First-principles data

At the r²SCAN level, magnesium sulphide (P63mc) shows a lowest ω_opt(Γ) (< 0 if imaginary) of 36.64 cm^-1.
According to GGA-PBEsol, Sc2O (P63mc) has a lowest ω_opt(Γ) (< 0 if imaginary) of 38.67 cm^-1.
According to r²SCAN+D3(BJ)-ATM, strontium orthogermanate (P21/m) has a lowest ω_opt(Γ) (< 0 if imaginary) of -28.48 cm^-1, an average electronic part of the relative permittivity of 3.093 and a n∞ (orientational average) of 1.759.
At the GGA-PBEsol level, YHOSe (P21/m) (-4.5% biaxial strain in the (001) plane, other dimensions held) shows a lowest ω_opt(Γ) (< 0 if imaginary) of 93.46 cm^-1.